DFT results

At the DFT (r2SCAN) level, LaCu2In in Fm-3m shows a D(E) averaged from about 0.4 eV below to about 0.4 eV above E_F of 0.394 states/eV per atom.

According to DFT-PBEsol, SnWO5 in Pmma, #51 has a D(E) averaged from about 0.4 eV below to about 0.4 eV above E_F of 0.161 states/eV per atom.

According to revTPSS, MoAs in P63/mmc, #194 has a D(E) averaged from about 0.4 eV below to about 0.4 eV above E_F of 0.492 states/eV per atom.

At the PBE+D4 level, anti-CdI2-type Ag2F shows a D(E) averaged from about 0.4 eV below to about 0.4 eV above E_F of 0.125 states/eV per atom.